Computed values

r²SCAN on r²SCAN+rVV10 geometries predicts that an antipolar Pbca HfO<sub>2</sub> (001) slab in vacuum (6 cation layers) (indexed using lattice constants 10.0 × 5.2 × 5.0 Å, uncoated, 1 V_O and 2 Hf-site Y per lateral cell of 52 Å², dopants confined to the second cation plane from the top) (remark: not checked against measurements; includes a lasting rearrangement of the host; includes a move of the O vacancy to the surface) has a solution energy relative to bixbyite Y<sub>2</sub>O<sub>3</sub> and monoclinic HfO<sub>2</sub> of 0.024 eV per Y and a change in E<sub>vac</sub>(dopant side) − E<sub>vac</sub>(far side) due to doping of -0.53 eV.